Computed values

When Bi$_{4}$SnSiO$_{10}$ [Cm] is calculated with LAK (remark: doubtful: it includes the strain energy of another functional's geometry), the energy of mixing from Bi2SnO5 and Bi2SiO5 in the Cmc21 structure is 4.516 meV/atom.